CO adsorbed on amorphous SiO2 with 4.1 F per nm² (coverage 0.69 per nm², intact) was studied in ωB97M-V//r²SCAN+rVV10 (remark: not checked against measurements; one small patch, and a learned potential made the glass; the surface is metastable, as it has a lower form), where its adsorption energy, defined as E(adsorbate/surface) − E(surface) − E(free adsorbate) equals -0.21 eV.
HF/Si(100)-(2×1)-H (one H bonded to each dimer atom) (coverage 0.85 per nm², intact) was studied in r²SCAN+rVV10 (remark: not checked against measurements), where its adsorption energy, defined as E(adsorbate/surface) − E(surface) − E(free adsorbate) equals -0.23 eV.